DFT results

## Sc6CAs2 in P21/c, (011) surface
r2SCAN meta-GGA results
work function Φ: 3.50 eV

## ErNi2Si2 in I4/mmm, (105) face, nonmagnetic calculation
r2SCAN meta-GGA results
surface formation energy: 1.83 J/m^2